DFT results

Task: estimate the DFT-r2SCAN result for La3CrN3 in P63/m.
Answer: formation energy -1.20 eV/atom

Q: What does DFT-r2SCAN give for Nb2Mn3Fe in P63/mmc?
A: The formation energy is -0.03 eV/atom.

Task: estimate the DFT-r2SCAN result for KAgS in #63.
Answer: formation energy -0.80 eV/atom

Task: estimate the DFT-PBE result for SmCu2O4 in #88 (spin polarisation off).
Answer: formation energy -1.62 eV/atom

Task: estimate the DFT-r2SCAN result for CsCoO2 in #9.
Answer: formation energy -1.41 eV/atom

Task: estimate the DFT-r2SCAN result for Sr7Hg3S10 in #6.
Answer: formation energy -1.74 eV/atom

Q: What does DFT-r2SCAN give for Cu11O6 in P-3m1?
A: The formation energy is -0.48 eV/atom.

Q: What does DFT-r2SCAN give for MgMnGa in #74?
A: The formation energy is -0.18 eV/atom.

Task: estimate the HSE06+D3 result for cadmium(II) telluride (CdTe).
Answer: formation energy -0.47 eV/atom
As measured, CdTe (F-43m) has a formation enthalpy of -24 kcal/mol, or -0.52 eV/atom (300 K).

Q: What does DFT-PBE give for LiYAs2 in #129?
A: The formation energy is -1.01 eV/atom.

Q: What does DFT-r2SCAN give for KIn4S5 in C2/m?
A: The formation energy is -0.85 eV/atom.

Task: estimate the r2SCAN+rVV10 result for TlZnCl3 in Cmcm.
Answer: formation energy -1.33 eV/atom

Task: estimate the DFT-PBE result for La3RuI3 in P21/m.
Answer: formation energy -1.12 eV/atom

Task: estimate the DFT-r2SCAN result for Si7O2N7H3 in #1.
Answer: formation energy -1.30 eV/atom

Q: What does r2SCAN+U give for CaFe3O6 in #12?
A: The formation energy is -1.87 eV/atom.

Task: estimate the DFT-r2SCAN result for SrRuVO5 in #15.
Answer: formation energy -2.34 eV/atom

Task: estimate the PBE0 result for KF2 in #140.
Answer: formation energy -1.84 eV/atom

Q: What does DFT-r2SCAN give for cristobalite-type boron orthophosphate in #82?
A: The formation energy is -2.47 eV/atom.

Q: What does DFT-r2SCAN give for MgNiSn in #136?
A: The formation energy is -0.21 eV/atom.

Q: What does DFT-r2SCAN give for Cs3CuF5 in #15?
A: The formation energy is -2.49 eV/atom.

Q: What does HSE06+D3 give for Pt2GeS6 in #162?
A: The formation energy is -0.44 eV/atom.

Task: estimate the r2SCAN+U result for TiVF6 in R3.
Answer: formation energy -3.33 eV/atom

Task: estimate the DFT-r2SCAN result for Th2Fe15Al2 in #166.
Answer: formation energy -0.04 eV/atom

Task: estimate the r2SCAN+U result for BaCo2O4 in P212121.
Answer: formation energy -1.73 eV/atom